First-principles data

- C on Si's site near the interface of nitrided SiO2 on the polar faces of 4H-SiC, 0.9 Å into the amorphous SiO2 from interface 2, the C face, (000-1), of 4H-SiC against nitrided SiO2, at a site bonded to 1 C + 3 O: hybrid DFT (HSE06) (remark: one site in one model; one charge is only metastable; includes a wider rearrangement of the stack; its depth differs with its charge; this method missed its lab check; includes rebonding) ε_vert(-1 → 0) − E_VBM of 4H-SiC 1.60 eV, lattice relaxation energy following the vertical -1 → 0 transition 2.90 eV, total mass-weighted displacement, 0/-1 15.4 amu^½ Å
- Si vacancy near the interface of an Al2O3 layer on 4H-SiC(0001), Si-terminated (0001) 4H-SiC/Al2O3 interface 1, site 3.3 Å from it on the 4H-SiC side, bonded to 4 C: hybrid DFT (HSE06) (remark: one site in one model; this method missed its lab check) ε_vert(-1 → -2) − E_VBM of 4H-SiC 2.81 eV, lattice relaxation energy following the vertical -1 → -2 transition 0.58 eV, ε_vert(-2 → -1) − E_VBM of 4H-SiC 1.78 eV, lattice relaxation energy following the vertical -2 → -1 transition 0.45 eV, total mass-weighted displacement, -1/-2 1.2 amu^½ Å